Simulation summary

When PtSn2V2Se10 in Cm, monoclinic is calculated with r²SCAN+rVV10, the calculated band gap is 0.00 eV.
We ran HSE06 hybrid DFT on Sb substituting for Te (site 1 of 3) in Cd3HgSeTe3 in P1 (1 in 12) and found that its calculated maximum bandgap in the neighbourhood of the Fermi energy is 0.553 eV and its calculated electronic gap between occupied and empty levels is 0.000 eV.